Calculated properties

* CdIn$_{2}$O$_{4}$ (space group I4$_{1}$/amd), Te$_\text{Cd}$ defect, 1 in 4: DFT (LDA) net μ$_{spin}$ per cell 0.077 μB, largest on-site spin moment 0.024 μB